DFT results

According to r2SCAN molecular dynamics, the recoil ejection of I from the surface of H-passivated Si(111) (one H per top-layer Si) after substitution of I for H at 7.8 nm⁻² (outermost I atom with 1 I-Si bond to the surface, 3.238 eV recoil along the outward surface normal, 1.15 nm² cell, 0 K, single trajectory) has a spin moment inside the atomic spheres of the iodine at 23.68 fs of 0.00 μ_B, a spin moment inside the atomic spheres of the iodine at 51.5 fs of 0.00 μ_B, a spin moment inside the atomic spheres of the iodine at 87.27 fs of 0.19 μ_B, a spin moment inside the atomic spheres of the iodine at 131 fs of 0.37 μ_B and a spin moment inside the atomic spheres of the iodine at 178.69 fs of 0.32 μ_B.